Computed values

Formula	Symmetry	System	Method	Remark	Substitution energy E_sub [eV]
Sn2CuNi	P-3m1, no. 164	Pb at the Sn position, site fraction 1/18	SevenNet-0 (machine-learned potential)	-	0.5
UIr3B2	P6/mmm	Fe substituting for Ir, 1 in 18	r2SCAN	doubtful: it includes the strain energy of another functional's geometry	0.8
MnPd5Ga	P4/mmm	Ni substituting for Pd (12-fold site), 1 in 20	r2SCAN	doubtful: it includes the strain energy of another functional's geometry	0.6
CoTa2	I4/mcm, no. 140	W at the Ta position, site fraction 1/16	PBEsol	-	0.3